DFT results

At the r2SCAN+rVV10 level, a free-standing (001) film of 7 cation layers cut from θ (C2/m) Al2O3 (indexed on a 11.8 × 2.9 × 5.6 Å cell, bare) (remark: not checked against measurements) shows an average cation Bader charge in cation layer 7 (counted from the surface with the higher vacuum level) of 2.48 e.